SrPdPt2O6 in Cmmm by PBEsol => bulk elastic modulus 193 GPa
In<sub>4</sub>NPAs<sub>2</sub> in R3m by SevenNet-0 (machine-learned potential) => bulk elastic modulus 55 GPa
LiRbTeCl<sub>6</sub> in P312 by PET-MAD-S 1.6 (machine-learned potential) => bulk elastic modulus 14 GPa
RhPtCu2Te8 in C2/m by PBEsol => bulk elastic modulus 51 GPa